{"formula": "CdSn2ZnO4", "sg": "Imm2, orthorhombic", "case": "at 6 GPa", "xc": "r2SCAN+D3(BJ)", "average volume per atom [Å³ per atom]": 15}
{"formula": "PdPtSeTe", "sg": "Pmm2, orthorhombic", "xc": "SevenNet-0 (machine-learned potential)", "bulk modulus [GPa]": 86}
{"formula": "HfZrTi2O8", "sg": "C222, orthorhombic", "case": "-2% biaxial strain in the (100) plane", "xc": "DFT (PBE)", "remark": "doubtful", "average electron effective mass [m_e]": 0.77}
{"formula": "CdHgBr4", "sg": "P-4m2, tetragonal", "case": "+1.5% biaxial strain in the (001) plane", "xc": "PBE+D3", "E_strain [meV per atom]": 0.847, "average in-plane stress (tensile positive) [GPa]": 0.270}